Computed values

| Compound | Space group | Case | Functional | Remark | Vibrational energy ħω of He in the fixed host (lowest of three modes) [meV] | Vibrational energy ħω of He in the fixed host (middle of three modes) [meV] | Vibrational energy ħω of He in the fixed host (highest of three modes) [meV] |
|---|---|---|---|---|---|---|---|
| tetragonal titanium monoaluminide | P4/mmm, No. 123 | He at a vacancy trap on the Ti sublattice, He with 4 Ti and 8 Al neighbors | r²SCAN | run without spin, though r2SCAN would give the crystal moments | 42 | 42 | 49 |